Simulation summary

GGA-PBEsol predicts that neutral Va(V) in scheelite scandium orthovanadate (relative to the pure elements, supercell of 24 atoms) has a formation energy E_f of 15.45 eV. PET-OMat-S (machine-learned potential) predicts that neutral N(i) in La3PSe2 (P-3m1) (relative to the pure elements, supercell of 24 atoms) has a formation energy E_f of -0.62 eV. r2SCAN+SOC predicts that neutral Va(La) (14-fold site) in SnZn2La5 (I4/mcm) (relative to the pure elements, supercell of 32 atoms) (remark: doubtful: it includes the strain energy of another functional's geometry) has a formation energy E_f of 1.66 eV. r²SCAN predicts that neutral Li(Cd) (site 2 of 2) in AlCd2LiSe4 (I-4) (relative to the pure elements, supercell of 40 atoms) has a formation energy E_f of 0.45 eV. HSE gives neutral Va(As) in KRb2As (P63/mmc) (relative to the pure elements, supercell of 32 atoms) (remark: doubtful: it includes the strain energy of another functional's geometry) a formation energy E_f of 2.60 eV. HSE predicts that a neutral Te vacancy (next to 2 In) in In2Ga2STe5 (Cm) (30-atom cell, from the pure elements) (remark: doubtful: it includes the strain energy of another functional's geometry) has a formation energy E_f of 0.92 eV. PET-OMat-S (machine-learned potential) predicts that a neutral Sc vacancy (site 2 of 4) in Sc4InAl2N7 (Cm) (42-atom cell, from the pure elements) has a formation energy E_f of 8.49 eV. r2SCAN+rVV10 gives neutral Va(Nb) in MoNbS2Se2 (P-1) (relative to the pure elements, supercell of 24 atoms) a formation energy E_f of 5.69 eV. r2SCAN+SOC predicts that neutral Te(i) in ZnHg4SeTe4 (I-4) (relative to the pure elements, supercell of 30 atoms) (remark: doubtful: it includes the strain energy of another functional's geometry) has a formation energy E_f of 1.64 eV. PET-OMAD-S (machine-learned potential) gives a neutral Cu vacancy in Zr2Pd2Cu2GaAl (P-4m2) (32-atom cell, from the pure elements) a formation energy E_f of 0.34 eV. DFT-LDA predicts that a neutral As vacancy in Ga3P2As (P63mc) (36-atom cell, from the pure elements) (remark: doubtful: it includes the strain energy of another functional's geometry) has a formation energy E_f of 3.26 eV. r2SCAN+D3(BJ) predicts that a neutral Al vacancy (site 5 of 7) in Al7P2As5 (Cm) (42-atom cell, from the pure elements) (remark: doubtful: it includes the strain energy of another functional's geometry) has a formation energy E_f of 5.29 eV. GGA-PBEsol predicts that a neutral Ga vacancy (site 2 of 2) in In4Ga2As5Sb (P1) (24-atom cell, from the pure elements) (remark: doubtful) has a formation energy E_f of 2.05 eV. MACE-MPA-0+D3(BJ) (machine-learned potential) predicts that neutral Va(Hg) (site 7 of 7) in Hg7Se2Te5 (Cm) (relative to the pure elements, supercell of 42 atoms) has a formation energy E_f of 0.83 eV. r²SCAN predicts that neutral O(i) in Ac2PH2Br (P-3m1) (relative to the pure elements, supercell of 24 atoms) has a formation energy E_f of -3.73 eV. r²SCAN predicts that a neutral Mo-on-Ru antisite in Mo5RuIrAl (Pmm2) (32-atom cell, from the pure elements) has a formation energy E_f of 0.00 eV. GGA-PBEsol gives neutral He(i) in RhY2Mg (P4/mmm) (relative to the pure elements, supercell of 32 atoms) a formation energy E_f of 1.64 eV. PET-OMat-S (machine-learned potential) predicts that neutral N(i) in ZnHf4N2 (P21/m) (relative to the pure elements, supercell of 28 atoms) has a formation energy E_f of -1.39 eV. r²SCAN gives neutral He(i) in Zn2AcPN4 (I-42m) (relative to the pure elements, supercell of 32 atoms) a formation energy E_f of 1.98 eV. vdW-DF2 gives neutral Ti(Sc) in Al4Ti2Sc (I4/mmm) (relative to the pure elements, supercell of 28 atoms) (remark: doubtful: it includes the strain energy of another functional's geometry) a formation energy E_f of 0.52 eV. r²SCAN predicts that neutral Mo(Hf) in Fe3MoHf2 (R-3m) (relative to the pure elements, supercell of 24 atoms) (remark: not the ground state) has a formation energy E_f of 1.27 eV. r2SCAN+rVV10+SOC predicts that a neutral Te-on-S antisite (site 1 of 2) in Pb8S4Se3Te (P-1) (32-atom cell, from the pure elements) (remark: doubtful: it includes the strain energy of another functional's geometry) has a formation energy E_f of 0.52 eV. DFT-LDA predicts that neutral Va(Mo) (site 4 of 4) in Mo4S7Te (P3m1) (relative to the pure elements, supercell of 36 atoms) (remark: doubtful: it includes the strain energy of another functional's geometry) has a formation energy E_f of 3.81 eV. r2SCAN+rVV10 predicts that neutral Va(La) in Al4NiLaGe2 (R-3m) (relative to the pure elements, supercell of 32 atoms) has a formation energy E_f of 4.42 eV.